Simulation summary

| Compound | Case | Functional | Remark | Result |
|---|---|---|---|---|
| Mg-doped stepped Ru(10-15) (one dopant atom on the Ru site 3.9 Å below the surface) | - | RPBE on rescaled rev-vdW-DF2 geometries | the same calculation in rev-vdW-DF2 missed its lab check on pure metals | substitutional energy of Mg at the Ru site (μ_Mg and μ_Ru from the pure solids) 0.44 eV |
| Rh_Si in RhSi(011) (MnP type, Si termination, depth 2.6 Å) | cell edges b₀ < a₀ < c₀ | r²SCAN+rVV10 on rescaled rev-vdW-DF2 geometries | the same calculation in rev-vdW-DF2 missed its lab check on pure metals | substitutional energy of Rh at the Si site (μ_Rh and μ_Si from the pure solids) 3.28 eV; segregation energy E_seg with respect to the same type of site at a depth of 4.2 Å (negative if this site is favoured) -0.27 eV |
| Ge in place of one Si atom 5.0 Å below the Si/Ti-terminated TiSi(210) surface | axes b < c < a | rev-vdW-DF2 | this method missed its lab check on pure metals | substitutional energy of Ge at the Si site (μ_Ge and μ_Si from the pure solids) 0.37 eV |
| amorphous Ti38B25N37 with one Ti atom replaced by K | averaged over the different sites | RPBE on r²SCAN geometries | not checked against measurements; a learned potential made the glass | substitutional formation energy referenced to bulk K and bulk Ti 4.13 eV |
| substitutional Ga replacing one N atom in the outermost plane of the N-terminated ε-TaN(10-11) surface | off-site relaxation of Ga | BEEF-vdW on rescaled rev-vdW-DF2 geometries | the same calculation in rev-vdW-DF2 missed its lab check on pure metals; metastable, as the impurity lies lower away from the site | defect formation energy of substitutional Ga at N site, μ_Ga from GaH3(g) − 3/2 H2, μ_N from NH3(g) − 3/2 H2 0.25 eV; segregation energy E_seg with respect to the same type of site at a depth of 4.8 Å (negative if this site is favoured) -5.37 eV |
| TiN(100) with one N at 4.3 Å depth replaced by Ir | - | r²SCAN+rVV10 on rescaled rev-vdW-DF2 geometries | the same calculation in rev-vdW-DF2 missed its lab check on pure metals | ΔE_sub for Ir replacing N, bulk Ir and gas-phase NH3 − 3/2 H2 references 7.28 eV |
| Ag in place of one Ni atom 1.7 Å below the ferromagnetic Ni(100) surface | - | rev-vdW-DF2 | this method missed its lab check on pure metals | incorporation energy of Ag in place of Ni with respect to crystalline Ag and ferromagnetic crystalline Ni 1.21 eV; segregation energy E_seg with respect to the same type of site at a depth of 5.2 Å (negative if this site is favoured) 0.11 eV |
| Co/Si-terminated CoSi(100) with one Si atom in the outermost plane replaced by Sc | - | r²SCAN+rVV10 on rescaled rev-vdW-DF2 geometries | the same calculation in rev-vdW-DF2 missed its lab check on pure metals; the slab may have a lower magnetic state; the clean slab may be magnetic | substitutional energy of Sc at the Si site (μ_Sc and μ_Si from the pure solids) -0.21 eV |
| amorphous Hf41Si11N48 with one Hf atom replaced by K | averaged over the different sites | PBEsol on r²SCAN geometries | not checked against measurements; a learned potential made the glass | substitutional formation energy referenced to bulk K and bulk Hf 3.58 eV |
| Nb in place of one Si atom in the top plane of the Si-terminated C49-TiSi2(021) surface | axes a < c < b | r²SCAN+rVV10 on rescaled rev-vdW-DF2 geometries | the same calculation in rev-vdW-DF2 missed its lab check on pure metals; the real surface would probably be partly covered by its own adatoms; metastable, as the impurity lies lower away from the site | substitutional energy of Nb at the Si site (μ_Nb and μ_Si from the pure solids) 1.42 eV; segregation energy E_seg with respect to the same type of site at a depth of 5.4 Å (negative if this site is favoured) 0.21 eV |
| single Mg-for-Mo substitution 2.3 Å deep in the Mo/Si-terminated (110) slab of tetragonal MoSi2 | - | BEEF-vdW on rescaled rev-vdW-DF2 geometries | the same calculation in rev-vdW-DF2 missed its lab check on pure metals | substitutional energy of Mg at the Mo site (μ_Mg and μ_Mo from the pure solids) 2.99 eV; segregation energy E_seg with respect to the same type of site at a depth of 4.6 Å (negative if this site is favoured) -0.28 eV |
| Pd in place of one Pt atom 1.0 Å below the Si-terminated PtSi(011) surface | axes b < a < c | r²SCAN+rVV10 on rescaled rev-vdW-DF2 geometries | the same calculation in rev-vdW-DF2 missed its lab check on pure metals | substitutional energy of Pd at the Pt site (μ_Pd and μ_Pt from the pure solids) 0.34 eV; segregation energy E_seg with respect to the same type of site at a depth of 4.0 Å (negative if this site is favoured) 0.09 eV |
| Li on Ru's site in amorphous Ru50Zr50 | mean over sites | r²SCAN | not checked against measurements; a learned potential made the glass | substitutional formation energy referenced to bulk Li and bulk Ru 0.96 eV |
| Pd in place of one Rh atom 4.3 Å below the Al/Rh-terminated RhAl(110) surface | - | r²SCAN+rVV10 on rescaled rev-vdW-DF2 geometries | the same calculation in rev-vdW-DF2 missed its lab check on pure metals | substitutional energy of Pd at the Rh site (μ_Pd and μ_Rh from the pure solids) 0.68 eV |
| Nb substituting for one Ir atom at a depth of 0.3 Å in Al/Ir-terminated IrAl(110) | - | BEEF-vdW on rescaled rev-vdW-DF2 geometries | the same calculation in rev-vdW-DF2 missed its lab check on pure metals | substitutional energy of Nb at the Ir site (μ_Nb and μ_Ir from the pure solids) 1.39 eV; segregation energy E_seg with respect to the same type of site at a depth of 4.4 Å (negative if this site is favoured) -1.26 eV |
| Ti substituting for one Co atom in the top layer of Co/Si-terminated CoSi2(110) | - | RPBE on rescaled rev-vdW-DF2 geometries | the same calculation in rev-vdW-DF2 missed its lab check on pure metals | incorporation energy of Ti in place of Co with respect to crystalline Ti and ferromagnetic crystalline Co 0.32 eV |